We ran r2SCAN on Hg_Cd in Cd2Zn3O5 in R-3m, no. 166 (1 of 8 replaced) and found that its lattice parameter a is 3.130 angstrom, its lattice parameter c is 39.03 angstrom, its mean dopant-site bond length (CN = 6) is 2.387 angstrom and its relative variation of the volume per atom is 0.546 %.
We ran HSE06+D3 on Cu2SnBr6 in R-3, no. 148 and found that its lattice parameter a is 6.751 angstrom, its lattice parameter c is 19.50 angstrom, its mass per unit volume is 4.693 g/cm³, its mean NN distance is 2.410 angstrom and its average layer spacing d_avg is 6.501 angstrom.
When As_Se (next to 4 In) in CaMnIn4Se8 in R3m, no. 160 (1 of 16 replaced) is calculated with r2SCAN, the lattice parameter a is 8.152 angstrom, the lattice parameter c is 19.75 angstrom, the mean dopant-site bond length (CN = 4) is 2.683 angstrom and the relative variation of the volume per atom is -0.492 %.
We ran r2SCAN on Ga9NAs8 in P31m, no. 157 and found that its lattice parameter a is 6.782 angstrom and its lattice parameter c is 9.583 angstrom.
We ran r2SCAN+D3(BJ) on Hf3ZrS6Se2 in P3m1, no. 156 and found that its lattice parameter a is 3.669 angstrom and its lattice parameter c is 23.82 angstrom.
When Y2RuFe3 in P63/mmc, no. 194 is calculated with PBEsol, the lattice parameter a is 5.036 angstrom and the lattice parameter c is 8.547 angstrom.
When Fe substituting for Cu (site 1 of 2) in Cu in C2/m (1 in 27) is calculated with r2SCAN, the lattice parameter a is 4.378 angstrom, the lattice constant b is 2.528 angstrom, the lattice parameter c is 6.395 angstrom, the mean dopant-site bond length (CN = 12) is 2.538 angstrom and the relative variation of the volume per atom is 0.478 %.
When Zr4TiC5 in R-3m, no. 166 is calculated with r2SCAN, the lattice parameter a is 3.286 angstrom and the lattice parameter c is 40.10 angstrom.
We ran r2SCAN on Ge_Al (site 6 of 8) in Al8AsSb7 in P3m1, no. 156 (1 of 32 replaced) and found that its lattice parameter a is 4.322 angstrom, its lattice parameter c is 28.37 angstrom, its mean dopant-site bond length (CN = 4) is 2.661 angstrom and its relative variation of the volume per atom is 0.209 %.
We ran r2SCAN on TaNbC2 in P-1, no. 2 and found that its lattice parameter a is 3.163 angstrom, its lattice constant b is 5.476 angstrom and its lattice parameter c is 10.49 angstrom.
When AgF3 in Im-3, no. 204 is calculated with r2SCAN, the lattice parameter a is 8.122 angstrom.
We ran r2SCAN on MgIn8 in I4/mmm and found that its lattice parameter a is 9.652 angstrom and its lattice parameter c is 4.932 angstrom.